Calculated properties

Crystal & Space group & System & Theory & Average volume per atom [Å³/atom] \\
\hline
InB$_4$NAs$_4$ & R3m & +2.4% isotropic strain within the (10$\bar{1}$0) plane & MACE-MPA-0 (machine-learned potential) & 14.9 \\